First-principles data

Nb₄N₃ (niobium nitride) [I4/mmm, No. 139], yttrium diffusing by the vacancy mechanism, substitutional on the Nb site, paired with V_Nb | optB86b-vdW on r²SCAN geometries (remark: the same calculation in r2SCAN missed its lab check) | Q at fixed vacancy concentration 3.81 eV
a free-standing (011) film of 8 cation layers cut from polar orthorhombic (Pca21) Hf0.5Zr0.5O2, polar axis c, Hf and Zr in alternate planes, with 1 × (O replaced by N on the positive face and H⁺ added on the negative face) per 37 Å² cell | PBEsol on r²SCAN+rVV10 geometries (remark: not checked against measurements; the bare film is only metastable) | reaction energy ΔEr of the bare film with NH₃, releasing H₂O, per pair of charges placed on the faces (negative if exothermic) 0.367 eV